DFT results

dried amorphous SiO2, with strained, exposed Si and 1.4 free OH per nm², surface O atom (bonded to Si, and to W of the adsorbate; 0.8 Å below the adsorbate-free surface's top heavy atom) beside reacted WF6 (split into F5W (on O) and F (on Si)), coverage 0.69 per nm²
functional: r²SCAN ΔSCF on r²SCAN+rVV10 geometries
remark: its lab check passed, but had no case like this; one small patch, and a learned potential made the glass; the surface is metastable, as it has a lower form; other products may be lower
core-level O 1s binding energy (from the vacuum level of the adsorbate-free surface, calibrated to one measured line): 538.56 eV
core-level O 1s binding-energy shift (relative to the substrate's own line): 0.39 eV
initial-state part of the O 1s shift (relative to the substrate's own line): 1.18 eV
final-state (screening) part of the O 1s shift (relative to the substrate's own line): -0.79 eV